- a single Mg adatom on α-cristobalite SiO2(101) with 4.9 F per nm², unreacted with the surface: HSE06+D3(BJ)//r2SCAN+rVV10 (remark: the same calculation in r2SCAN+rVV10 missed its lab check) −E_ads, relative to the free atom (positive for stable adsorption) 0.26 eV
- hexagonal GaN, Mn_Ga-v_N, charge +3, spin 2, about Cs symmetry, nucleus: Ga with 4 N at 1.94 to 1.97 Å, 3.34 Å from the atom with the most spin: PBEsol on HSE06 geometries ⁶⁹Ga quadrupole coupling constant -6.42 MHz, local spin population from Voronoi analysis 0.015 electrons
- reaction NiCp2(g) + CH3CH(CH3)OH(g) → Ni(s) + 2 CpH(g) + CH3C(CH3)O(g): r2SCAN+rVV10//rev-vdW-DF2 (remark: this method missed its lab check, putting depositions too far uphill) reaction energy (electronic) 0.32 eV, Gibbs free energy change at 200 °C for gaseous reactants and products each at 1 bar -0.61 eV, Gibbs free energy change at 300 °C for gaseous reactants and products each at 1 bar -0.78 eV, Gibbs free energy change at 400 °C for gaseous reactants and products each at 1 bar -0.94 eV
- hydroxylated monoclinic HfO2(001), with 7.6 bridging OH per nm², band of the skeletal bend at Hf bonded to six O (mixed with the skeletal bend at Mo bonded to Cl and five O; Mo-O stretch of O bonded to two Hf and Mo; one mode per cell) at the reacting site after the step O-H* + MoO2Cl2 → O-MoO2Cl* + HCl, 1.1 nm² cell: GGA-PBEsol (remark: such values missed their lab check in r2SCAN+rVV10; the product may have lower forms; less sure, as it couples to atoms that were held) vibrational frequency in the harmonic approximation 616 cm-1
- zinc-blende ZnS (space group F-43m), Ge on Zn's site, net spin 1 μB at charge +1 and 0 μB at charge 0: HSE06 (remark: such energies were too low in their lab check) vertical emission energy for radiative electron capture at charge state +1 1.02 eV, vertical photoionisation energy for electron release from charge state 0 2.28 eV, classical (Franck-Condon) emission energy for radiative hole capture at charge 0 1.09 eV, vertical optical transition energy for hole ionization at q = +1 2.35 eV
- Ni(EtCp)2 adsorbed on Al-terminated Ni2Al3(10-11): detailed balance with unit sticking on r2SCAN+rVV10//rev-vdW-DF2 (remark: the same calculation in rev-vdW-DF2 missed its lab check on binding energies) log10(k_des/s⁻¹) at 200 °C 1.4, log10(k_des/s⁻¹) at 300 °C 4.7, log10(k_des/s⁻¹) at 400 °C 6.9
- H-capped Si(110) (every first-layer Si bearing a single H), ordered monolayer of the alkene C14H28 (Si-H* + R-CH=CH2 → Si-CH2CH2R*, R = dodecyl), molecular coverage 4.79 nm⁻², 2 per periodic cell: rev-vdW-DF2 gauche defect count of the molecular tails 0 per cell, mean number of surface anchoring bonds 1 per molecule, average C–Si bond length (molecule–surface) 1.92 angstrom
- initially clean m-WO3(001) after O → 2 F exchange at 0.9 O sites per nm², A = 1.08 nm² per surface cell: r2SCAN+rVV10 ⟨q_Bader⟩ before modification, surface W sites taking up 1 added F 3.17 e, mean Bader charge of surface W bonded to 1 added F, after modification 3.17 e, average backbond length to O before the modification for surface W bound to 1 of the added F (intact backbonds only) 1.872 angstrom, final mean length of surviving W–O back bonds at surface W coordinated by 1 added F 1.867 angstrom
- aluminum fluoride (AlF3), F primary knock-on atom (PKA), α-AlF3, 2-fold coordinated by Al, 176-atom supercell at 0 K, recoil along [0.76 0.24 -1 0.91], 28° from the nearest bond direction, impact parameter 0.7 Å to the F atom 5.0 Å ahead, single trajectory at 46.9 eV recoil energy: RPBE on r2SCAN geometries (remark: not checked against measurements) stored energy of the relaxed damage 5.69 eV
- Ru (space group P63/mmc), Al-Cl complex (substitutional Al and off-center substitutional Cl on two Ru sites), 96 atoms in the defect-free supercell: r²SCAN (remark: not checked against measurements; may include binding to the vacancy beside Cl; the interaction reaches far, so further shells and periodic images may matter; only an order of magnitude, with no vibrational entropy) equilibrium log₁₀[c_pair/(c1 c2)] in dilute solution at 100 °C (c1 and c2 for unpaired atoms, all concentrations per host atom) 3.7, equilibrium log₁₀[c_pair/(c1 c2)] in dilute solution at 400 °C (c1 and c2 for unpaired atoms, all concentrations per host atom) 2.5
- hexagonal La2O3 (space group P-3m1), Al_La-Al_La, charge +1, spin 1/2, about C1 symmetry, nucleus: O with 5 La at 2.74 to 2.81 Å and 6 O at 2.96 to 3.14 Å, with the most spin: DD-PBE0 on HSE06 geometries ¹⁷O isotropic hyperfine coupling constant -38.5 MHz, A_dip(¹⁷O) (A∥ = A_iso + 2A_dip) -126 MHz, ¹⁷O nuclear quadrupole coupling e²Qq/h -15.9 MHz, local spin population from Voronoi analysis 0.886 electrons
- amorphous In-Zn oxide (In:Zn = 2:1), Zn atom (neighbours O at 1.92, 1.93 and 1.94 Å; nearest metal In at 2.83 Å; 2.1 Å from the defect) at an O vacancy (charge +2; the missing O was bonded to 2 In and 2 Zn; nearest metals Zn at 2.1 Å, In at 2.4 Å, Zn at 2.5 Å, In at 2.7 Å and In at 3.2 Å): r²SCAN (remark: not checked against measurements; a learned potential made the glass; without the cell's charged background, about 0.2 eV higher per unit of positive charge; with the core hole its sign may differ) Zn 1s XPS binding energy shift (initial-state approximation) referenced to the mean of all Zn sites in the defect-free film 0.87 eV, initial-state ΔBE(Zn 1s) vs. the same atom without the defect 1.09 eV